First-principles data

Q: What does LAK give for MoMn2Al (Fm-3m) (-1.5% biaxial strain in the (001) plane) (remark: doubtful)?
A: The magnetic moment per atom is 1.34 Bohr magnetons per atom.